gas-phase reaction [LaH3]2 → 2 LaH3 by a collision-limit estimate on CCSD(T)//PBE0-D3(BJ) (remark: not checked against measurements) -> upper bound on log10(k∞/s⁻¹) at 200 °C -13.9, upper bound on log10(k∞/s⁻¹) at 300 °C -8.2, upper bound on log10(k∞/s⁻¹) at 400 °C -4.2
second transition state in the aqueous cleavage of the Si-C bond of SiF3-CH3 (a cluster model of a low-k organosilicate) by HF2⁻, 1 further explicit water, etchant at 1 mol/L, associative path; at this point: Si-F forms, Si-C breaks and 2 H transfers by ωB97M-V/SMD//B3LYP-D4 -> Si(central)–C(leaving) Wiberg index 0.43, IAO charge on the central Si atom 1.96 e, leaving-carbon IAO charge -0.96 e, WBI of the forming Si–F bond 0.47
amorphous Si2N2O substrate exposing 1.7 NH2, 3.4 OH and 3.4 NH sites per square nanometer, reaction N-H* + PH2(tBu) → N-PH2* + isobutane (PH2(tBu) = (tert-butyl)phosphine), simulation cell cross-section 1.18 nm² by HSE06-D3(BJ)//r2SCAN+rVV10 (remark: r2SCAN+rVV10 missed its lab check on barriers; its edge-sharing tetrahedra may be unusually reactive; one patch of a glass that a learned potential made; the slab has a lower form) -> activation energy from the adsorbed state 3.19 eV, TS energy relative to separated reactants 2.55 eV
AlN(10-10) fully covered with Al–NH2 and N–H groups (one adsorbate per top-layer Al or N), band of the scissor of NH2 bonded to Al and Hf (one mode per cell) at the reacting site after the step N-H* + Hf(NMe2)4 → N-Hf(NMe2)3* + HNMe2, supercell cross-section 0.9 nm² by r2SCAN+rVV10 (remark: not checked against measurements; noisy force constants; the product may have lower forms) -> infrared intensity I_⊥ (per cell, field perpendicular to the surface plane) 2.1 km/mol
α-cristobalite SiO2(101) with 4.9 single silanols per nm², Cl atom (in Cl4Ta; bonded to Ta) of the adsorbed product of the step O-H* + TaCl5 → O-TaCl4* + HCl, coverage 0.61 per nm² by HSE06 ΔSCF on r2SCAN+rVV10 geometries (remark: its lab check passed, but had no case like this; the product may have lower forms) -> BE(Cl 2p3/2) relative to E_vac of the surface prior to adsorption (single-line experimental calibration) 205.44 eV
gas-phase reaction Ga(hfac)3 → Ga(hfac)2 + hfac, hfac: hexafluoroacetylacetonato by a collision-limit estimate on r2SCAN-D4//PBE0-D3(BJ) (remark: not checked against measurements) -> upper bound on log10(k∞/s⁻¹) at 200 °C -20.0, upper bound on log10(k∞/s⁻¹) at 300 °C -12.7, upper bound on log10(k∞/s⁻¹) at 400 °C -7.6
a free-standing (001) film of 2 cation layers cut from non-polar orthorhombic (Pbcn) HfO2, indexed on a 4.9 × 5.7 × 5.2 Å cell, bare by r2SCAN+rVV10 (remark: this method missed its lab check; the film left that phase as it relaxed, and what it became depends on the search) -> relative change in interlayer spacing from the bulk value for cation layers 1 and 2 (layer 1 at the surface, mean of the two faces) 4.9 %
TiF4/purge/AlI3/purge/H2/purge thermal ALD cycle for TiAl on γ-TiAl(110) (Al-terminated), doses: 10 Pa for 2 s then 100 Pa for 10 s then 100 Pa for 10 s, with 5 s purges by a mean-field microkinetic model on r2SCAN+rVV10//rev-vdW-DF2 (worse than guessing on published processes) (remark: this model missed its lab check; saturation is unsure, as dense layers rebuild the surface; the slab's lower magnetic state isn't used; no growth of TiAl; that may be false, as this functional puts deposition too far uphill; the outcome rests on a by-product's vapour pressure, which is very unsure) -> net Al GPC at 200 °C 0.00 atoms/nm², net Ti GPC at 200 °C 0.00 atoms/nm²
CsCl-type MgAg by RPBE -> a-axis lattice constant 3.3802 Å; vs measured: a = 3.31 Å (CsCl type, 298 K)
crystalline InGaZnO4 (R3m) at a substitutional Sn doping level of 1.4×10²¹/cm³ (Ga-site fraction 11.1%), non-SOC calculation, crystal with distinct Ga and Zn layers, ordered array of charge-neutral dopants, undoped lattice constants from r2SCAN by LAK on r2SCAN geometries (remark: not checked against measurements) -> VBM shift upon doping, with host-core alignment -0.038 eV, VBM spectral weight 97 %, projection of the VBM state onto Sn 0.1 %, CBM energy of the doped crystal relative to the pristine CBM, after alignment at the host cores -0.166 eV, spectral weight retained by the conduction band edge 98 %, Sn contribution to the conduction band minimum 5.3 %
reaction Ru(C6H6)(chd)(g) → Ru(s) + 17/2 C(s) + 7/2 CH4(g), chd: 1,3-cyclohexadiene by optB88-vdW//rev-vdW-DF2 (remark: this method missed its lab check, putting depositions too far uphill) -> ΔE_rxn (electronic) -5.54 eV, reaction Gibbs energy at 200 °C with all gaseous species at partial pressures of 1 bar -7.15 eV, reaction Gibbs energy at 300 °C with all gaseous species at partial pressures of 1 bar -7.45 eV, reaction Gibbs energy at 400 °C with all gaseous species at partial pressures of 1 bar -7.73 eV
Ba1 Tl4 (C2/m), r²SCAN geometry, b < c < a setting by LAK + Boltzmann transport with a constant mean free path (remark: the same calculation in r2SCAN missed its lab check) -> apparent carrier density 1/(e·abs(⟨R_H⟩)) at 295 K 1.29 ×10²² cm⁻³, Hall mobility per nm of mean free path at 295 K 1.75 cm² V⁻¹ s⁻¹
interstitial nitrogen just below the aluminum-terminated (001) surface of θ-phase CuAl2, least strongly bound atom of the N adlayer (9.6 nm⁻², 7 per cell), lowest-energy site at a depth of up to 2.15 Å, other adatoms remaining on the surface by rev-vdW-DF2 (remark: the layer reconstructs the surface, and other reconstructions may be lower; a whole plane shifted sideways, so it may depend on the slab's size; metastable, as a structure with another adatom moved lies lower) -> N vib. freq. (fixed host, min. of 3 modes) 444 1/cm, second lowest of the three N normal-mode frequencies in a rigid host 522 1/cm, highest of the three vibrational frequencies of N (host atoms fixed) 596 1/cm
ruthenium, Ta_Ru-Vac_Ru pair, lowest-energy structure on the migration pathway by DFT-r2SCAN (remark: a rival form or path lies close; the same calculation in PBEsol missed its lab check) -> V_rel -0.2 Å^3
amorphous Si3N4 surface with 4.3 NH2 nm⁻² and 4.3 NH nm⁻², reaction RuCpEt(CO)2 → RuC9H10O2* (in which the surface's Si-N bond parts; RuCpEt(CO)2 = dicarbonyl(cyclopentadienyl)(ethyl)ruthenium) at a full inhibitor layer of acetylacetone (enol) (bound by Hacac + NH2* → C5H7O2* + NH3; 3.4 per nm²), less one molecule per cell,, simulation cell cross-section 1.16 nm² by optB88-vdW//r2SCAN+rVV10 (remark: not checked against measurements; its edge-sharing tetrahedra may be unusually reactive; one patch of a glass that a learned potential made; the slab has a lower form) -> TS energy relative to separated reactants 1.10 eV, activation energy from the adsorbed state 2.25 eV, ΔE‡ shift of the TS level by the inhibitor (inhibited − uninhibited, best site on each) 0.87 eV, energy of the adsorbed products relative to the separated reactants 0.54 eV
pseudomorphic Nb on Ag(111) by rev-vdW-DF2 (remark: the same calculation in r2SCAN+rVV10 missed its lab check on wetting; the program warned about an electronic state) -> binding energy per atom of the first monolayer relative to free atoms (positive = bound) 6.18 eV